First-principles data

* CSi (space group P6_3mc), -0.5% biaxial strain in the (0001) plane: PBEsol lattice constant a 3.065 Å, lattice constant c 40.35 Å, density 3.245 g/cm³, mean distance to the nearest neighbour 1.879 Å, shortest distance from Si to its first shell of neighbours 1.878 Å, longest distance from Si to its first shell of neighbours 1.894 Å [experimental value: unstrained CSi (hexagonal, P63mc): density 3.21 g/cm³ (293 K)]
* Cd4SSeTe2 (space group Pm), at 4 GPa: PBEsol lattice constant a 7.045 Å, lattice constant b 4.293 Å, lattice constant c 7.415 Å, density 6.042 g/cm³, mean distance to the nearest neighbour 2.565 Å, shortest distance from S to its first shell of neighbours 2.465 Å
* BCoNi (space group Fmmm), at 8 GPa: PBEsol lattice constant a 4.109 Å, lattice constant b 6.884 Å, lattice constant c 6.928 Å, density 8.706 g/cm³, mean distance to the nearest neighbour 2.079 Å, shortest distance from B to its first shell of neighbours 2.055 Å
* AsPZn3 (space group P-6m2): PBEsol lattice constant a 3.984 Å, lattice constant c 7.092 Å, density 5.145 g/cm³, mean distance to the nearest neighbour 2.374 Å